Calculated properties

RbAsCl4 (C2) was studied in SevenNet-l3i5 (machine-learned potential) (remark: doubtful: it relaxed to a cell whose proportions differ from the given one's by over 8%), where its volume equals 35 Å³ per atom.
NaCaIrH6 (P4/nmm) was studied in r²SCAN, where its electron effective mass equals 0.54 electron masses.
hexagonal Mg4IrPdIn2 (P-6m2) was studied in HSE (remark: without LO-TO splitting), where its highest zone-center phonon equals 298 cm⁻¹.
Within HSE, hexagonal Ti6IrS2 (P-62m) is found to have a density of states within about 0.2 eV of the Fermi level of 0.313 states/eV per atom.